Simulation summary

| Crystal | Symmetry | System | Functional | Result |
|---|---|---|---|---|
| Na4H2O2BrCl | Pm | -2% uniaxial strain along [010] | HSE06 | cell parameter a 6.283 Å; cell parameter along the b axis 3.625 Å; c-axis length 7.445 Å; mass density 2.478 g/cc; average nearest-neighbor distance ⟨dNN⟩ 1.870 Å; min. O–1NN distance 0.961 Å |
| In4S5Te | C2/m, no. 12 | - | r2SCAN | cell parameter a 16.31 Å; cell parameter along the b axis 3.906 Å; c-axis length 8.066 Å; mass density 5.025 g/cc; average nearest-neighbor distance ⟨dNN⟩ 2.602 Å; β (conventional cell) 106.1 deg |